Calculated properties

When an O atom (bonded to 1 Ga and 2 Zn; 1.66 Å from the defect) at interstitial H (charge +1; as a hydroxyl; nearest metals Ga at 2.4 Å, Zn at 2.5 Å, Ga at 2.5 Å, Ga at 2.6 Å and Zn at 3.3 Å) in amorphous Ga-Zn oxide (Ga:Zn = 2:1) is calculated with DFT-r2SCAN (remark: such values missed their lab check; a learned potential made the glass; the sign means little, as η is near 1), the C_Q(¹⁷O) is 3.73 MHz and the quadrupolar asymmetry is 0.99.
We ran HSE06 on r2SCAN geometries on an O atom (bonded to 2 Ga and 1 Zn; 3.22 Å from the defect) at interstitial H (charge -1; as a hydroxyl; nearest metals Ga at 2.5 Å, Zn at 2.5 Å, Ga at 2.6 Å, Ga at 2.7 Å and Ga at 2.9 Å) in amorphous Ga-Zn mixed oxide with a molar Ga-to-Zn ratio of 5:1 (remark: such values missed their lab check; a learned potential made the glass; metals trap two of the electrons) and found that its C_Q(¹⁷O) is 5.80 MHz.
We ran HSE06 on r2SCAN geometries on an O atom (bonded to 1 In and 3 Ga at 1.87 to 2.41 Å) in amorphous mixed oxide of indium, gallium and zinc in the atomic proportions 1:2:1 (melt-quench model no. 8, without defects) (remark: such values missed their lab check; a learned potential made the glass) and found that its C_Q(¹⁷O) is 3.75 MHz.
We ran HSE06 on r2SCAN geometries on an O atom (bonded to 3 Ga; 2.40 Å from the defect) at an O vacancy holding two H (charge 0; as two H on metals; the missing O was bonded to 3 Ga; nearest metals Ga at 1.6 Å, Ga at 2.0 Å, Ga at 2.1 Å, Ga at 3.0 Å and Ga at 3.6 Å) in Ga2O3 (amorphous) (remark: such values missed their lab check; a learned potential made the glass) and found that its C_Q(¹⁷O) is 5.39 MHz.
We ran HSE06 on r2SCAN geometries on an O atom (bonded to 1 Ga and 3 Zn at 1.90 to 2.12 Å) in amorphous Ga-Zn mixed oxide with a molar Ga-to-Zn ratio of 1:5 (melt-quench model no. 5, without defects) (remark: such values missed their lab check; a learned potential made the glass) and found that its C_Q(¹⁷O) is 3.52 MHz.
We ran DFT-r2SCAN on an O atom (bonded to 2 In and 1 Zn; 1.77 Å from the defect) at interstitial H (charge -1; as a hydroxyl; nearest metals In at 2.6 Å, In at 2.8 Å, In at 2.8 Å, In at 2.8 Å and In at 3.2 Å) in amorphous In-Zn oxide (In:Zn = 2:1) (remark: such values missed their lab check; a learned potential made the glass; it may ionize in a larger cell; metals trap two of the electrons, and in HSE06 such forms are almost never as stable as charge +1; includes a lasting rearrangement of the glass) and found that its C_Q(¹⁷O) is -3.63 MHz and its quadrupolar asymmetry is 0.77.
When an O atom (bonded to 1 In and 2 Ga at 1.86 to 2.08 Å) in amorphous In-Ga mixed oxide with a molar In-to-Ga ratio of 1:1 (melt-quench model no. 8, without defects) is calculated with HSE06 on r2SCAN geometries (remark: such values missed their lab check; a learned potential made the glass), the C_Q(¹⁷O) is 4.84 MHz.
When an O atom (bonded to 3 In at 2.03 to 2.16 Å) in amorphous In-Ga mixed oxide with a molar In-to-Ga ratio of 3:1 (melt-quench model no. 7, without defects) is calculated with HSE06 on r2SCAN geometries (remark: such values missed their lab check; a learned potential made the glass), the C_Q(¹⁷O) is 6.57 MHz.